wurtzite ZnO with Ti on 4.17% of the cation sites and compensating vacancies on 4.17% of the cation sites, stress-free, one quasi-random Zn44Ti2O48 cell, uniform polarization reversal through the layered hexagonal structure | DFT (LDA) (remark: the same calculation in r2SCAN+rVV10 missed its lab check; real films switch at far lower fields) | intrinsic coercive field from the maximum slope of the switching path, forward 11.9 MV/cm | Ec,int from the path's maximum slope, backward direction 11.9 MV/cm
polar orthorhombic (Pca21) ZrO2, (011) film at +1% biaxial strain, uniform polarization reversal with the polar and spacer layers swapping roles | DFT (LDA) (remark: the same calculation in r2SCAN+rVV10 missed its lab check; real films switch at far lower fields) | intrinsic coercive field from the maximum slope of the switching path, forward 11.1 MV/cm | Ec,int from the path's maximum slope, backward direction 11.1 MV/cm
wz-Al0.67Sc0.33N:Zn,Si with 8.33% Zn and 8.33% Si as percentages of all cation sites, zero stress, single Al24Sc16Si4Zn4N48 SQS, homogeneous polarization switching via the nonpolar h-BN-like phase | DFT (LDA) (remark: the same calculation in r2SCAN+rVV10 missed its lab check; real films switch at far lower fields) | intrinsic coercive field from the maximum slope of the switching path, forward 10.0 MV/cm | Ec,int from the path's maximum slope, backward direction 9.7 MV/cm
wurtzite Zn0.67Mg0.33O with zirconium substituted on 2.08% of cation sites and a compensating cation-vacancy concentration of 2.08% of cation sites, zero stress, single Zn30Mg16ZrO48 SQS, homogeneous polarization switching via the nonpolar h-BN-like phase | DFT (LDA) (remark: the same calculation in r2SCAN+rVV10 missed its lab check; real films switch at far lower fields) | intrinsic coercive field from the maximum slope of the switching path, forward 5.7 MV/cm | Ec,int from the path's maximum slope, backward direction 8.1 MV/cm
polar orthorhombic Hf0.5Zr0.5O2 (space group 29) with cation-site Lu at 6.25% and compensating O vacancies on 1.56% of the O sublattice, uniform cation-plane-crossing switching path through Pbcm (oxygen crosses), (111) film, ε_biax = 0%, one quasirandom Hf15Zr15Lu2O63 cell | DFT (PBEsol) (remark: the same calculation in r2SCAN+rVV10 missed its lab check; real films switch at far lower fields) | intrinsic coercive field from the maximum slope of the switching path, forward 18.3 MV/cm | Ec,int from the path's maximum slope, backward direction 17.1 MV/cm
polar orthorhombic HfO2 (space group 29) with cation-site Y at 6.25% and compensating O vacancies on 1.56% of the O sublattice, uniform cation-plane-crossing switching path through Pbcm (oxygen crosses), (001) film, ε_biax = -3%, one quasirandom Hf30Y2O63 cell | DFT (r2SCAN) (remark: the same calculation in r2SCAN+rVV10 missed its lab check; real films switch at far lower fields) | intrinsic coercive field from the maximum slope of the switching path, forward 19.5 MV/cm | Ec,int from the path's maximum slope, backward direction 19.1 MV/cm
wurtzite Zn0.67Mg0.33O with lanthanum substituted on 8.33% of cation sites and a compensating cation-vacancy concentration of 4.17% of cation sites, zero stress, single Zn26Mg16La4O48 SQS, homogeneous polarization switching via the nonpolar h-BN-like phase | r2SCAN+rVV10 (remark: this method missed its lab check; includes an atom's hop to another site; real films switch at far lower fields) | intrinsic coercive field from the maximum slope of the switching path, forward 13.3 MV/cm | Ec,int from the path's maximum slope, backward direction 15.5 MV/cm
Hf0.25Zr0.75O2:Si (Pca2₁, Si on 3.12% of cation sites), zero external stress, one special quasi-random Zr24Hf7SiO64 cell, domain-wall-free switching with interchange of the spacer and polar layers | DFT (r2SCAN) (remark: the same calculation in r2SCAN+rVV10 missed its lab check; another path to the same state is lower; real films switch at far lower fields) | intrinsic coercive field from the maximum slope of the switching path, forward 10.8 MV/cm | Ec,int from the path's maximum slope, backward direction 11.1 MV/cm
wurtzite Zn0.67Mg0.33O with Ge on 4.17% of the cation sites and compensating vacancies on 4.17% of the cation sites, stress-free, one quasi-random Zn28Mg16Ge2O48 cell, uniform polarization reversal through the layered hexagonal structure | DFT (r2SCAN) (remark: the same calculation in r2SCAN+rVV10 missed its lab check; real films switch at far lower fields) | intrinsic coercive field from the maximum slope of the switching path, forward 9.8 MV/cm | Ec,int from the path's maximum slope, backward direction 9.6 MV/cm
wz-Al0.75Sc0.25N:Zn,Zr with 2.08% Zn and 2.08% Zr as percentages of all cation sites, zero stress, single Al34Sc12ZrZnN48 SQS, homogeneous polarization switching via the nonpolar h-BN-like phase | DFT (LDA) (remark: the same calculation in r2SCAN+rVV10 missed its lab check; real films switch at far lower fields) | intrinsic coercive field from the maximum slope of the switching path, forward 12.3 MV/cm | Ec,int from the path's maximum slope, backward direction 11.5 MV/cm
polar orthorhombic (Pca21) HfO2 with Y on 12.5% of the cation sites and compensating vacancies on 3.12% of the O sites, (111) film at 0% biaxial strain, one quasi-random Hf28Y4O62 cell, uniform polarization reversal with the polar and spacer layers swapping roles | DFT (PBEsol) (remark: the same calculation in r2SCAN+rVV10 missed its lab check; real films switch at far lower fields) | intrinsic coercive field from the maximum slope of the switching path, forward 8.5 MV/cm | Ec,int from the path's maximum slope, backward direction 2.8 MV/cm
polar orthorhombic ZrO2 (No. 29) with 3.12% of the anions replaced by N and 1.56% of the O sites vacant to balance charge, (111) film, 0% biaxial strain, Zr32O61N2 supercell, uniform switching with O crossing the cation planes via Pbcm | r2SCAN+rVV10 (remark: this method missed its lab check; real films switch at far lower fields) | intrinsic coercive field from the maximum slope of the switching path, forward 15.3 MV/cm | Ec,int from the path's maximum slope, backward direction 14.4 MV/cm
polar orthorhombic (Pca21) HfO2 with La on 6.25% of the cation sites and compensating vacancies on 1.56% of the O sites, (001) film at -1% biaxial strain, one quasi-random Hf30La2O63 cell, uniform polarization reversal with the polar and spacer layers swapping roles | r2SCAN+rVV10 (remark: this method missed its lab check; real films switch at far lower fields) | intrinsic coercive field from the maximum slope of the switching path, forward 14.9 MV/cm | Ec,int from the path's maximum slope, backward direction 7.3 MV/cm
wz-GaN:Li,P with 4.17% Li and 4.17% P as percentages of all cation sites, zero stress, single Ga44Li2P2N48 SQS, homogeneous polarization switching via the nonpolar h-BN-like phase | DFT (LDA) (remark: the same calculation in r2SCAN+rVV10 missed its lab check; real films switch at far lower fields) | intrinsic coercive field from the maximum slope of the switching path, forward 39.0 MV/cm | Ec,int from the path's maximum slope, backward direction 41.1 MV/cm
polar orthorhombic (Pca21) Hf0.5Zr0.5O2 with Sc on 6.25% of the cation sites and H on 3.12% of the anion sites, stress-free, one quasi-random Hf15Zr15Sc2O62H2 cell, uniform polarization reversal through the tetragonal structure | DFT (r2SCAN) (remark: the same calculation in r2SCAN+rVV10 missed its lab check; real films switch at far lower fields) | intrinsic coercive field from the maximum slope of the switching path, forward 14.3 MV/cm | Ec,int from the path's maximum slope, backward direction 14.3 MV/cm
Sc/P co-substituted Pca2₁ HfO2 (Sc on 6.25% of cation sites, P on 6.25% of cation sites), zero external stress, single Hf28Sc2P2O64 SQS cell, concerted ferroelectric switching by O migration across the cation layers via Pbcm | r2SCAN+rVV10 (remark: this method missed its lab check; real films switch at far lower fields) | intrinsic coercive field from the maximum slope of the switching path, forward 34.3 MV/cm | Ec,int from the path's maximum slope, backward direction 42.4 MV/cm